Computed values

HSE06 ΔSCF on r2SCAN+rVV10 geometries run on fluorinated m-HfO2(-111) slab with 18.3 F atoms per nm² of surface, F atom (in a molecule with no bond to the surface; bonded to Cl; F-Cl 1.60 Å) of intact adsorbed ClF3, at a coverage of 0.76/nm² (remark: not checked against measurements; the surface is metastable, as it has a lower form; partly dissociated, with a bond stretched by over 18%; a bond of the surface opens; less sure, as electrons probably drifted into a level that the hole pulls down) finished: core-level F 1s binding-energy shift (relative to F bonded to Cl in gaseous ClF3, 1.61 Å from its heavy neighbour) = -0.07 eV
r2SCAN+rVV10 run on Ir(111), with a quarter layer of O in fcc hollows (2×2), C atom (bonded to 3 H and N) of intact adsorbed MeNH2, coverage 0.98 per nm² finished: bond length C-H = 1.09 Å, bond length C-N = 1.48 Å, height above the adsorbate-free surface's top heavy atom = 1.9 Å
harmonic transition-state theory on r2SCAN+rVV10//rev-vdW-DF2 run on scission of SiH3N(CH3)2* into N(CH3)2* and SiH3* on Si-terminated WSi2 (112) in its tetragonal form, precovered with 9.6 CO per nm², 1.24 nm² of surface per periodic cell (remark: the same calculation in rev-vdW-DF2 missed its lab check on clean surfaces' barriers; the layer has a lower arrangement that the search missed; the surface itself rearranges; counts from the reactant's rearranged layer; the top may be too high, as its layer is in a higher form than the reactant's; the search may have missed a lower arrangement of the layer; may include a further rebuilding of the surface; the layer is metastable; may be too fast, as any rise to the separated fragments isn't counted) finished: log10 of the reaction probability per collision from the gas (300 °C, if the layer doesn't block it) = -14.2
optB88-vdW//rev-vdW-DF2 run on SiCl4(ads) → SiCl3(ads) + Cl(ads) on MoSi2(112) (tetragonal, Si termination, Br precoverage 6.5 nm⁻²), 1.24 nm² of surface per periodic cell (remark: the same calculation in rev-vdW-DF2 missed its lab check on clean surfaces' barriers; the layer has a lower arrangement that the search missed; the surface itself rearranges; the layer rearranges into a higher form than its reference, and a lower one may exist; it binds differently on the clean surface) finished: energy of the transition state less that on the clean surface, both relative to the gas = 0.92 eV
HSE06 run on W on Ga's site near the interface of amorphous Al2O3 on amorphous InGaZnO4, 0.6 Å into the amorphous InGaZnO4 from interface 2, at a site bonded to 5 O (remark: one site in one model) finished: net spin moment (charge state +3) = 0.00 μB, length of the W atom's shortest bond, to O (charge state +3) = 1.755 Å, intrinsic atomic orbital (IAO) charge of the W atom (charge state +3) = 2.04 e
PBEsol on HSE06 geometries run on 4H-SiC, Mg-B pair (Mg_Si–B_Si), 4H polytype, charge -1, spin 1, on the quasi-cubic site of Si and the quasi-cubic site of Si, about C1 symmetry, nucleus: Mg with 4 C at 2.08 to 2.16 Å, part of the defect, 2.16 Å from the atom with the most spin (remark: the ground state is unsure; the isotropic part lacks core polarization) finished: isotropic ²⁵Mg hyperfine coupling a = 0.84 MHz, axial ²⁵Mg hyperfine coupling b (A∥ = a + 2b) = 1.33 MHz
DLPNO-CCSD(T)/CBS//B3LYP-D4 plus ωB97M-V/SMD solvation run on aqueous oxidation of the Si-Sb bond of SiH2(OH)-SbH2 (a cluster model of antimony-doped silicon) by ClO⁻, one-step oxidation, [etchant] = 1 M, 3 extra explicit H2O (remark: this method missed its lab check; the change with temperature is unreliable; only the oxidant's O transfer was searched, and its Cl transfer may be much faster) finished: log10 of the Eyring rate per bond in s⁻¹ (80 °C, 1 mol/L of etchant) = 5.8
HSE06-D3//r2SCAN+rVV10 run on SiMe3(NMe2) adsorbed on hydroxylated MgO(111), with 13.1 bridging OH per nm², coverage 1.09 × 10¹⁴ cm⁻², molecular state (remark: not checked against measurements) finished: adsorption energy (negative if bound) = -0.80 eV
PBEsol at r2SCAN's lattice run on wurtzite GaN, F-In pair (F_i–In_Ga), charge state -1, Cs symmetry (remark: further local modes may be missing) finished: mean distance from F to 3 Ga neighbours (for the defect's F) = 2.015 Å
ωB97X-D3(BJ) run on intermediate of the gas-phase protolysis Co(EtCp)2 + HCl → Co(EtCp)Cl + EtCpH, doublet, whose only reacting bonds are the old Co-C and the new H-C; EtCpH: 1-ethylcyclopentadiene finished: Co-C distance (bond that the reaction breaks) = 2.05 Å, Co-C Mayer bond order (bond that the reaction breaks) = 2.02, H-Cl distance (bond that the reaction breaks) = 2.09 Å, H-Cl Mayer bond order (bond that the reaction breaks) = 0.23, Co-Cl distance (bond that the reaction forms) = 3.78 Å, Co-Cl Mayer bond order (bond that the reaction forms) = 0.05
PBEsol on r2SCAN+rVV10 geometries run on a shorted capacitor of polar (Pca21) Hf0.5Zr0.5O2 (001) between TaN(110) electrodes, 8 cation planes thick, ordered alloy, rock-salt TaN strained to fit the film, abrupt single-domain model, polarization counted from cubic fluorite (remark: the same calculation in r2SCAN+rVV10 missed its lab check; includes any change in the interface's bonding) finished: change in the electron barrier on polarization switching (pointing away from the electrode minus toward it) = 0.73 eV
LAK ΔSCF on r2SCAN geometries run on amorphous ternary oxide containing gallium and zinc in a mole ratio of 1 to 2, Zn atom (neighbours O at 1.95, 2.00 and 2.32 Å; H at 1.56 Å; nearest metal Zn at 2.77 Å; 1.56 Å from the defect) at an O vacancy holding one H (charge -1; as H on metal; the missing O was bonded to 1 Ga and 2 Zn; nearest metals Zn at 1.5 Å, Ga at 1.6 Å, Zn at 1.9 Å, Ga at 3.2 Å and Zn at 3.2 Å) (remark: not checked against measurements; a learned potential made the glass; metals trap two of the electrons, and in HSE06 such forms are almost never as stable as charge +1; without the cell's charged background, about 0.2 eV higher per unit of positive charge) finished: core-level Zn 2p binding-energy shift (relative to its element's mean in the defect-free film) = -0.04 eV